We ran PBEsol+U on a (100)-oriented surface of tetragonal NpOSe (P4/nmm, tetragonal) (d$_{slab}$ = 3.8 Å) and found that its EA is 4.6 eV.

When Cd substituting for Mg (site 1 of 3) in Mg3Zr2Ga3 (Pmmm) (1 in 12) is calculated with DFT-LDA, the near-Fermi-level density of states (DOS, window half-width ≈ 0.4 eV) is 0.352 states/eV per atom.

When a (110)-oriented surface of tetragonal VRu$_{3}$Si$_{2}$ (vanadium ruthenium silicide) (P4/mmm, tetragonal) (d$_{slab}$ = 6.2 Å) is calculated with GGA-PBEsol, the mean nearest-neighbour distance is 2.484 angstrom, the film thickness (nucleus to nucleus) is 4.263 angstrom and the smallest interatomic separation is 2.439 angstrom.

When tetragonal intermetallic Ta$_{2}$Ru$_{3}$Al (P4/mmm, tetragonal) is calculated with r²SCAN+SOC (remark: doubtful: it includes the strain energy of another functional's geometry), the ΔH$_{f}$ is -0.6 eV per atom.

We ran r²SCAN on an indium atom occupying a molybdenum lattice site (In$_{\mathrm{Mo}}$) (site 1 of 3) in hexagonal V$_{3}$Mo$_{5}$N$_{8}$ (vanadium molybdenum nitride) (P-6m2, hexagonal) (x_In = 20%) and found that its near-Fermi-level density of states (DOS, window half-width ≈ 0.4 eV) is 0.414 states/eV per atom, its spin polarization P close to the Fermi level is 17.05 %, its total magnetic moment per cell is 1.511 μ_B and its maximum local spin moment is 0.768 μ_B.

We ran HSE on the (110) surface of Mo2RhNi (Pmmm) (8.8 Å film) and found that its calculated energy band gap is 0.0 eV.

We ran HSE12 on Pd substituting for Cu (next to 4 Al and 8 Cu) in Cu5Al4 (I4/mmm) (1 in 15) and found that its near-Fermi-level density of states (DOS, window half-width ≈ 0.4 eV) is 0.183 states/eV per atom.

When Ag5ZnSb (P4/mmm) is calculated with PET-OMat-S (machine-learned potential), the ΔH$_{f}$ is 0.1 eV per atom.

We ran GGA-PBEsol on orthorhombic Sc$_{7}$Rh$_{2}$Se$_{2}$ (scandium rhodium selenide) (Imm2, orthorhombic) and found that its Debye temperature from elastic constants is 349.0 K.

We ran PET-OMat-S (machine-learned potential) on the (11-20) surface of La2Pt3NiIn2 (P3m1) (6.9 Å film) and found that its surface energy per unit area is 0.9 J/m2.

When a (100)-oriented surface of tetragonal intermetallic ZrNi$_{2}$Al$_{5}$ (I4/mmm, tetragonal) (d$_{slab}$ = 4.0 Å) is calculated with r²SCAN+SOC, the work function Φ is 4.3 eV.

We ran GGA-PBEsol on a lead atom occupying a titanium lattice site (Pb$_{\mathrm{Ti}}$) (next to 4 Nb and 8 Si) in orthorhombic Ti$_{2}$NbVSi$_{4}$ (titanium niobium vanadium silicide) (Pmmm, orthorhombic) (x_Pb = 25%) and found that its near-Fermi-level density of states (DOS, window half-width ≈ 0.4 eV) is 0.577 states/eV per atom.

When neutral antisite iridium on the copper sublattice (Ir$_{\mathrm{Cu}}$) in tetragonal intermetallic Ir$_{2}$CuZn$_{5}$ (I4/mmm, tetragonal) (32 atoms/cell) is calculated with HSE, the near-Fermi-level density of states (DOS, window half-width ≈ 0.4 eV) is 0.243 states/eV per atom.

When a neutral Th-on-Mg antisite in Mg2Th (Fd-3m) (24-atom cell, Mg-rich) is calculated with r²SCAN+SOC (remark: doubtful: it includes the strain energy of another functional's geometry), the formation energy is 0.7 eV.

When a scandium atom occupying an antimony lattice site (Sc$_{\mathrm{Sb}}$) in permingeatite (Cu$_{3}$SbSe$_{4}$) (site fraction 1/4) is calculated with r²SCAN+D3(BJ)-ATM, the near-Fermi-level density of states (DOS, window half-width ≈ 0.4 eV) is 0.439 states/eV per atom.

We ran GGA-PBEsol on Rb2TiBr2Cl4 (I4/mmm) and found that its V/N is 28 Å³ per atom.